{"compound": "Ca2H3Br", "space_group": "P-3m1, No. 164", "system": "(10-10)-oriented surface, thickness t = 10.0 Å", "method": "PBEsol", "valence band maximum below the vacuum level [eV]": 3.07}
{"compound": "Al3Pt12Nb", "space_group": "P4/mmm, No. 123", "system": "neutral platinum vacancy (V(Pt)) (site 4 of 5), 32-atom simulation cell, with respect to the elemental phases", "method": "PET-MAD-S 1.6 (machine-learned potential)", "E_form [eV]": 1.75}
{"compound": "CdZn4Se3Te2", "space_group": "Imm2", "method": "PET-OMat-S (machine-learned potential)", "B_0 [GPa]": 47}
{"compound": "CaLaAsSe", "space_group": "R3m", "method": "r2SCAN", "formation energy from the elements [eV atom⁻¹]": -2.02}
{"compound": "AlFeCu2O4", "space_group": "P-3m1, No. 164", "method": "rigid-ion Morse (force field)", "remark": "without LO-TO splitting", "highest phonon wavenumber at q = 0 (without LO–TO splitting) [cm^-1]": 954}
{"compound": "Ti3Co2Au3", "space_group": "P-62m", "method": "r2SCAN", "theoretical energy gap [eV]": 0.00}
{"compound": "AgPd4La2Si3", "space_group": "P-4m2, No. 115", "method": "r2SCAN", "mean density of states in a window of roughly ±0.4 eV centred on E_F [states/eV per atom]": 0.532}
{"compound": "Tl2SeCl2Br4", "space_group": "I4/m", "system": "(101) surface, 11.6 Å film", "method": "r2SCAN", "remark": "doubtful: it includes the strain energy of another functional's geometry", "specific surface energy [J m-2]": 0.06}
{"compound": "Y4SiGeS2", "space_group": "I-4m2, No. 119", "system": "bismuth-for-germanium substitution (Bi(Ge)), 1-in-4 replacement", "method": "SOGGA", "remark": "doubtful: it includes the strain energy of another functional's geometry", "substitutional energy [eV]": 0.41}
{"compound": "Nb3TaCa3N8", "space_group": "R-3m, No. 166", "method": "HSE06", "B_0 [GPa]": 188}
{"compound": "ordered Sc2Te0.75Se2.25", "space_group": "C2, No. 5", "method": "HSE06", "average bond length from Te to its 4 closest atoms [Å]": 2.884, "average bond length from Se to its 4 closest atoms [Å]": 2.721}
{"compound": "BiAg2LiRb3Sb", "space_group": "Pm, No. 6", "method": "HSE06", "lattice parameter b [Å]": 6.098, "c-axis lattice parameter [Å]": 6.904, "theoretical density [g/cm3]": 4.587, "avg. NN distance r_NN [Å]": 3.111, "average bond length from Bi to its 2 closest atoms [Å]": 2.774, "average bond length from Sb to its 2 closest atoms [Å]": 2.720}